Calculated properties

| crystal | system | functional | remark | result |
|---|---|---|---|---|
| the aqueous cleavage of the B-O bond of [B(OH)3-OH]⁻ by HF | 3 further explicit waters, etchant at 1 mol/L, dissociative path | ωB97M-V/SMD//B3LYP-D4 | this method missed its lab check | electronic energy of the reactant complex relative to the isolated reactants -58.7 kJ/mol; electronic energy of the first transition state relative to the separated reactants (B-O breaks) -54.3 kJ/mol; electronic energy of the intermediate relative to the separated reactants (with the bond broken and nothing in its place) -87.1 kJ/mol; second-transition-state electronic energy ΔE measured from the isolated reactants (B–F bond making) -53.6 kJ/mol; electronic energy change from the isolated reactants to the product complex -80.6 kJ/mol |
| aqueous Si(OSiH3)3-OSiH3 + OH⁻ reaction (Si–O cleavage, SiO2 cluster model) | 3 additional explicit water molecules, 1 M etchant, associative mechanism | ωB97M-V/SMD//B3LYP-D4 | this method missed its lab check | electronic energy of the reactant complex relative to the isolated reactants -31.6 kJ/mol; TS1 electronic energy relative to the free reactants (Si-O bond forms) -30.0 kJ/mol; electronic energy of the intermediate adduct with respect to the isolated reactants -96.7 kJ/mol; E_el(TS2, Si–O cleavage) − E_el(separated reactants) -58.8 kJ/mol; electronic energy change from the isolated reactants to the product complex -85.9 kJ/mol |
| hydrolytic cleavage of the Si–H bond in SiF3-H in liquid water | associative reaction in pure water with 3 more waters included explicitly | ωB97M-V/SMD//B3LYP-D4 | this method missed its lab check | electronic energy of the reactant complex relative to the isolated reactants -13.3 kJ/mol; electronic energy of adduct IM1 with respect to the separated reactants -37.5 kJ/mol; electronic energy of the second saddle point (H transfer) relative to the separated-reactant asymptote -32.3 kJ/mol; electronic energy of the second intermediate (adduct) relative to the isolated reactants -43.7 kJ/mol; electronic energy of the third transition state relative to the separated reactants (Si-H breaks and 2 H transfers) 25.3 kJ/mol; electronic energy change from the isolated reactants to the product complex -97.9 kJ/mol |
| aqueous oxidation of the Si-Si bond of SiF-Si across the dimer of a nine-atom cage cut from Si(100) and capped with H (a cluster model of silicon) by H2O2 | stepwise oxidation mechanism, 3 additional explicit waters, etchant concentration 1 mol/L | ωB97M-V/SMD//B3LYP-D4 | this method missed its lab check | electronic energy of the reactant complex relative to the isolated reactants -25.2 kJ/mol; E_elec rel. to isolated reactants (TS1, Si-O formation/H transfer) 16.9 kJ/mol; electronic energy of the intermediate adduct with respect to the isolated reactants 12.9 kJ/mol; electronic energy of the second transition state relative to the separated reactants (Si-O forms, Si-Si breaks, O-O breaks and 2 H transfers) 28.3 kJ/mol; electronic energy change from the isolated reactants to the product complex -540.6 kJ/mol |